DFT results

MoB [#141], r2SCAN-relaxed structure
functional: r2SCAN + SOC
average Fermi velocity: 6.51 ×10⁵ m/s

CaIr3Si7 [R-3c], r2SCAN structure
functional: HSE06
average Fermi velocity: 4.61 ×10⁵ m/s

Mo2SbS2 [P21/m], r2SCAN structure, axes b < a < c
functional: PBEsol
average Fermi velocity: 3.92 ×10⁵ m/s

SrNi4Sn2 [#140], r2SCAN-relaxed structure
functional: HSE06
average Fermi velocity: 4.94 ×10⁵ m/s

YCuP2 [#129], r2SCAN-relaxed structure
functional: PBEsol
average Fermi velocity: 10.0 ×10⁵ m/s

Cu2SnTe3 [Imm2], r2SCAN structure, axes a < c < b
functional: LAK
remark: without dispersion, so weakly bound layers or chains may lie too far apart; its Fermi surface is small, so slight doping could change this greatly; it has a gap, or nearly one, in some functional, so may be no metal
average Fermi velocity: 3.39 ×10⁵ m/s

La2InGe2 [#127], r2SCAN-relaxed structure
functional: r2SCAN + SOC
average Fermi velocity: 4.72 ×10⁵ m/s

TiPdSi [Pnma], r2SCAN structure, axes b < a < c
functional: r2SCAN
average Fermi velocity: 2.38 ×10⁵ m/s

CaGaN [P4/nmm], r2SCAN structure
functional: r2SCAN + SOC
average Fermi velocity: 9.18 ×10⁵ m/s

α-ZrPt, r2SCAN-relaxed structure, a < c < b
functional: LAK
remark: the lattice has imaginary phonons at 295 K in one or more functionals
average Fermi velocity: 5.81 ×10⁵ m/s

KC8 [#70], r²SCAN geometry, a < b < c setting
functional: LAK
average Fermi velocity: 7.16 ×10⁵ m/s

Ir5Sn7 [#107], r2SCAN-relaxed structure
functional: LAK
average Fermi velocity: 4.87 ×10⁵ m/s

Zr9Ni11 [#87], r2SCAN-relaxed structure
functional: r2SCAN + SOC
average Fermi velocity: 2.39 ×10⁵ m/s

SrHg2In2 [#139], r2SCAN-relaxed structure
functional: LAK
average Fermi velocity: 9.91 ×10⁵ m/s

HfPdSi [#62], r²SCAN meta-GGA geometry, axes labelled c, a, b from longest to shortest
functional: LAK
remark: its Fermi surface is small, so slight doping could change this greatly
average Fermi velocity: 4.03 ×10⁵ m/s

tetragonal Nb5Ge3, r2SCAN-relaxed structure
functional: r2SCAN + SOC
average Fermi velocity: 3.38 ×10⁵ m/s